Simulation summary

formula; symmetry; case; theory; remark; result
tetragonal Mg5Pt3(101) slab; I4/mcm, #140; 9.4 Å film; HISS; doubtful; density of states within about 0.2 eV of the Fermi energy 0.338 states/eV per atom
La2Ir2Ni; Immm; (100) surface, 6.4 Å film; PBEsol; -; density of states within about 0.2 eV of the Fermi energy 1.064 states/eV per atom
tetragonal Pt5Pd; P4/mmm, #123; -; r²SCAN+SOC; -; density of states within about 0.2 eV of the Fermi energy 1.594 states/eV per atom
MgLa2IrO6; -; thin (010)-oriented layer, about 8 Å thick; optB88-vdW; -; "density of states within about 0.2 eV of the Fermi energy 0.386 states/eV per atom; spin polarisation in the vicinity of the Fermi level -65.19 %; highest spin magnetic moment among all atomic sites 0.551 μB"
TaAu2Cu; P4mm; (110) surface, 8.1 Å film; HSE06; -; density of states within about 0.2 eV of the Fermi energy 0.549 states/eV per atom
trigonal Co2AlGe2; P-3m1, #164; -; v2-sregTM; -; density of states within about 0.2 eV of the Fermi energy 0.384 states/eV per atom
orthorhombic ordered CdS0.5Se0.5(001) slab; Pmmn, #59; 7.8 Å film; LDA; -; density of states within about 0.2 eV of the Fermi energy 0.095 states/eV per atom
tetragonal Ta2WC3(001) slab; I4/mmm, #139; 19.8 Å film; LDA; -; density of states within about 0.2 eV of the Fermi energy 0.376 states/eV per atom
Au2Ga5; -; thin (001)-oriented layer, about 10 Å thick (on the ordered crystal's own axes), with Ag for the outermost Au; r2SCAN; -; density of states within about 0.2 eV of the Fermi energy 0.317 states/eV per atom
rhombohedral MgCu2Zn4(10-11) slab; R-3m, #166; 10.8 Å film; BEEF-vdW; doubtful: the cells may differ in a second way, such as a distortion that only some of them made, so their differences needn't come from the stated change; density of states within about 0.2 eV of the Fermi energy 0.307 states/eV per atom
orthorhombic Hf2N(010) slab; Pnnm, #58; 13.6 Å film; r²SCAN+D3(BJ)+SOC; -; density of states within about 0.2 eV of the Fermi energy 0.583 states/eV per atom
Ca2Pt2In; C2/c; (010) surface, 8.5 Å film; r2SCAN; -; density of states within about 0.2 eV of the Fermi energy 0.424 states/eV per atom
tetragonal Ti2RuSi2; P4/mbm, #127; -; HSE06; -; density of states within about 0.2 eV of the Fermi energy 0.375 states/eV per atom
Cu2Al3; P-3m1; (11-20) surface, 8.2 Å film; LDA; doubtful; density of states within about 0.2 eV of the Fermi energy 0.262 states/eV per atom
monoclinic Sr2Pt2In; C2/c, #15; -; PBEsol; -; density of states within about 0.2 eV of the Fermi energy 0.385 states/eV per atom
hexagonal MgSc2B6(10-10) slab; P6/mmm, #191; 14.0 Å film; HSE06; -; density of states within about 0.2 eV of the Fermi energy 0.167 states/eV per atom
trigonal TiCo2P2(11-20) slab; P-3m1, #164; 7.2 Å film; r2SCAN; -; density of states within about 0.2 eV of the Fermi energy 0.971 states/eV per atom
tetragonal V2MoO6(001) slab; P42/mnm, #136; 8.2 Å film; HSEsol; -; density of states within about 0.2 eV of the Fermi energy 0.356 states/eV per atom
ZrB2; -; (10-11) film, about 13 Å thick, with Ta for the outermost Zr; PBEsol; -; density of states within about 0.2 eV of the Fermi energy 0.165 states/eV per atom
tetragonal Ir3ZnGa2(110) slab; P4/mmm, #123; 6.4 Å film; TM; -; density of states within about 0.2 eV of the Fermi energy 0.585 states/eV per atom
tetragonal NbPd7(100) slab; I4/mmm, #139; 7.8 Å film; r2SCAN; -; density of states within about 0.2 eV of the Fermi energy 0.587 states/eV per atom
Sr2SnSb2; P4/mbm; -; LDA; doubtful; density of states within about 0.2 eV of the Fermi energy 0.572 states/eV per atom
rhombohedral Mg2Sc2Ag3(0001) slab; R-3m, #166; 21.3 Å film; HSE06; -; density of states within about 0.2 eV of the Fermi energy 0.523 states/eV per atom
SrRhF6; R-3m; -; PBEsol; -; "density of states within about 0.2 eV of the Fermi energy 0.834 states/eV per atom; spin polarisation in the vicinity of the Fermi level -96.92 %; highest spin magnetic moment among all atomic sites 0.572 μB"